* BeCd3Zn2S6 in No. 156: DFT (LDA) electron effective mass 0.16 electron masses
* rutile TiO2, +4.5% shear strain between [001] and [100]: DFT-r2SCAN (remark: doubtful) electron effective mass 0.86 electron masses; vs experiment: unstrained TiO2 (anatase, I41/amd): electron mass 1 m_e (single crystal)
* ordered MgGe0.5Si0.5O3 in No. 9: PBE+D3(BJ) electron effective mass 0.43 electron masses
* Ba3ZrTi2O9 in No. 25, at 4 GPa: RPBE electron effective mass 0.77 electron masses
* La2Ti2O7 in No. 36, -2.25% biaxial strain in the (001) plane, other dimensions held: DFT-PBE electron effective mass 1.69 electron masses
* CuNbO3 in R-3c: GLLB-SC electron effective mass 0.77 electron masses
* Ba2AgSb in No. 225, -0.5% biaxial strain in the (110) plane: DFT-PBE (remark: doubtful: the gap is so narrow that the bands may be inverted) electron effective mass 0.15 electron masses
* SnF2Br2 in No. 65, +1.2% biaxial strain in the (010) plane: r2SCAN+D3(BJ) electron effective mass 0.43 electron masses